Calculated properties

r2SCAN run on GaZn4Sc5 (space group P4/mmm) finished: mean Bader atomic volume of scandium = 12.3 Å^3, mean Bader atomic volume of zinc = 24.4 Å^3, mean Bader atomic volume of gallium = 25.9 Å^3
r2SCAN run on MnFe3As4 (space group Pm) finished: mean Bader atomic volume of manganese = 10.7 Å^3, mean Bader atomic volume of iron = 11.0 Å^3, mean Bader atomic volume of arsenic = 18.5 Å^3
r2SCAN+rVV10 run on TlBr2F (space group C2/m) finished: mean Bader atomic volume of thallium = 18.2 Å^3, mean Bader atomic volume of bromine = 36.5 Å^3, mean Bader atomic volume of fluorine = 17.6 Å^3
r2SCAN run on CoPdSn4 (space group R-3m) finished: mean Bader atomic volume of cobalt = 15.1 Å^3, mean Bader atomic volume of palladium = 20.8 Å^3, mean Bader atomic volume of tin = 22.4 Å^3
r2SCAN run on Al2Ni4TaSc (space group P4/mmm) finished: mean Bader atomic volume of scandium = 9.9 Å^3, mean Bader atomic volume of tantalum = 13.4 Å^3, mean Bader atomic volume of nickel = 16.6 Å^3, mean Bader atomic volume of aluminum = 8.5 Å^3
r2SCAN+U run on V2GaO6 (space group P42nm) finished: mean Bader atomic volume of gallium = 6.8 Å^3, mean Bader atomic volume of vanadium = 6.5 Å^3, mean Bader atomic volume of oxygen = 11.4 Å^3
r2SCAN run on Rb2Zn3(P2O7)2 (space group P21) finished: mean Bader atomic volume of rubidium = 27.2 Å^3, mean Bader atomic volume of zinc = 11.1 Å^3, mean Bader atomic volume of phosphorus = 2.9 Å^3, mean Bader atomic volume of oxygen = 17.2 Å^3
r2SCAN run on Zn3CoNb2 (space group P63/mmc) finished: mean Bader atomic volume of niobium = 16.1 Å^3, mean Bader atomic volume of cobalt = 13.9 Å^3, mean Bader atomic volume of zinc = 13.3 Å^3
r2SCAN run on Hf2Pd3Cu4 (space group C2/m) finished: mean Bader atomic volume of hafnium = 12.7 Å^3, mean Bader atomic volume of palladium = 17.6 Å^3, mean Bader atomic volume of copper = 13.4 Å^3
r2SCAN run on Nb4Zr9O3 (space group P63/mmc) finished: mean Bader atomic volume of zirconium = 18.5 Å^3, mean Bader atomic volume of niobium = 22.0 Å^3, mean Bader atomic volume of oxygen = 10.9 Å^3
r2SCAN run on Ti6SnN (space group R-3m) finished: mean Bader atomic volume of titanium = 14.7 Å^3, mean Bader atomic volume of tin = 28.1 Å^3, mean Bader atomic volume of nitrogen = 12.3 Å^3
r2SCAN run on K2ThB2O6 (space group R-3m) finished: mean Bader atomic volume of potassium = 19.1 Å^3, mean Bader atomic volume of thorium = 18.3 Å^3, mean Bader atomic volume of boron = 1.7 Å^3, mean Bader atomic volume of oxygen = 17.0 Å^3
r2SCAN+rVV10 run on C6H18O6P3RuS6 (space group C2/c) finished: mean Bader atomic volume of ruthenium = 14.2 Å^3, mean Bader atomic volume of hydrogen = 6.6 Å^3, mean Bader atomic volume of carbon = 9.1 Å^3, mean Bader atomic volume of phosphorus = 6.3 Å^3, mean Bader atomic volume of oxygen = 14.6 Å^3, mean Bader atomic volume of sulfur = 29.3 Å^3
r2SCAN run on AlSrSi (space group P63/mmc) finished: mean Bader atomic volume of strontium = 20.4 Å^3, mean Bader atomic volume of aluminum = 15.3 Å^3, mean Bader atomic volume of silicon = 39.0 Å^3
r2SCAN+rVV10 run on C28H46Li2N4 (space group P-1) finished: mean Bader atomic volume of lithium = 3.4 Å^3, mean Bader atomic volume of carbon = 10.2 Å^3, mean Bader atomic volume of nitrogen = 10.7 Å^3, mean Bader atomic volume of hydrogen = 7.0 Å^3
r2SCAN run on RhSc2Ge3 (space group Cm) finished: mean Bader atomic volume of scandium = 11.6 Å^3, mean Bader atomic volume of rhodium = 21.5 Å^3, mean Bader atomic volume of germanium = 20.2 Å^3
r2SCAN run on InY3 (space group I4/mmm) finished: mean Bader atomic volume of yttrium = 24.2 Å^3, mean Bader atomic volume of indium = 43.3 Å^3
r2SCAN run on In3RhY8 (space group P63mc) finished: mean Bader atomic volume of yttrium = 19.8 Å^3, mean Bader atomic volume of rhodium = 41.1 Å^3, mean Bader atomic volume of indium = 44.9 Å^3
r2SCAN+U run on Pu(SeO3)2 (space group P21/c) finished: mean Bader atomic volume of plutonium = 15.7 Å^3, mean Bader atomic volume of selenium = 15.2 Å^3, mean Bader atomic volume of oxygen = 14.3 Å^3
r2SCAN run on GdNaAs2O7 (space group C2) finished: mean Bader atomic volume of sodium = 9.3 Å^3, mean Bader atomic volume of gadolinium = 14.9 Å^3, mean Bader atomic volume of arsenic = 7.8 Å^3, mean Bader atomic volume of oxygen = 17.5 Å^3
r2SCAN run on Ir2V3Nb3 (space group Pmm2) finished: mean Bader atomic volume of niobium = 14.1 Å^3, mean Bader atomic volume of vanadium = 11.2 Å^3, mean Bader atomic volume of iridium = 23.4 Å^3
r2SCAN run on Zr2NiSiP (space group P63/mmc) finished: mean Bader atomic volume of zirconium = 13.7 Å^3, mean Bader atomic volume of nickel = 14.9 Å^3, mean Bader atomic volume of silicon = 17.3 Å^3, mean Bader atomic volume of phosphorus = 23.5 Å^3
r2SCAN run on Al2Ga2La (space group I4/mmm) finished: mean Bader atomic volume of lanthanum = 23.3 Å^3, mean Bader atomic volume of gallium = 26.3 Å^3, mean Bader atomic volume of aluminum = 12.7 Å^3
r2SCAN+U run on V2HfF8 (space group C2/m) finished: mean Bader atomic volume of hafnium = 9.8 Å^3, mean Bader atomic volume of vanadium = 10.6 Å^3, mean Bader atomic volume of fluorine = 14.3 Å^3
r2SCAN run on ZrNp3Na3S8 (space group R-3m) finished: mean Bader atomic volume of sodium = 9.5 Å^3, mean Bader atomic volume of neptunium = 21.1 Å^3, mean Bader atomic volume of zirconium = 12.8 Å^3, mean Bader atomic volume of sulfur = 33.0 Å^3
r2SCAN run on Nb2TaTi2B6 (space group Cmmm) finished: mean Bader atomic volume of titanium = 9.3 Å^3, mean Bader atomic volume of tantalum = 11.5 Å^3, mean Bader atomic volume of niobium = 13.7 Å^3, mean Bader atomic volume of boron = 9.6 Å^3
r2SCAN run on Cs2Ge4O7 (space group P-3m1) finished: mean Bader atomic volume of cesium = 32.7 Å^3, mean Bader atomic volume of germanium = 15.6 Å^3, mean Bader atomic volume of oxygen = 16.3 Å^3
r2SCAN run on CdO (space group I4/mcm) finished: mean Bader atomic volume of cadmium = 17.4 Å^3, mean Bader atomic volume of oxygen = 14.9 Å^3
r2SCAN run on AlCo5Ta2B2 (space group P4/mbm) finished: mean Bader atomic volume of tantalum = 12.8 Å^3, mean Bader atomic volume of cobalt = 12.4 Å^3, mean Bader atomic volume of aluminum = 5.7 Å^3, mean Bader atomic volume of boron = 7.8 Å^3
r2SCAN run on In2ZnBaGe (space group Imm2) finished: mean Bader atomic volume of barium = 28.2 Å^3, mean Bader atomic volume of zinc = 21.0 Å^3, mean Bader atomic volume of indium = 26.7 Å^3, mean Bader atomic volume of germanium = 28.0 Å^3
r2SCAN run on Co2SrAs2 (space group I4/mmm) finished: mean Bader atomic volume of strontium = 18.6 Å^3, mean Bader atomic volume of cobalt = 13.1 Å^3, mean Bader atomic volume of arsenic = 23.2 Å^3
r2SCAN run on GaInMgO4 (space group Imma) finished: mean Bader atomic volume of magnesium = 4.6 Å^3, mean Bader atomic volume of indium = 10.9 Å^3, mean Bader atomic volume of gallium = 9.1 Å^3, mean Bader atomic volume of oxygen = 13.6 Å^3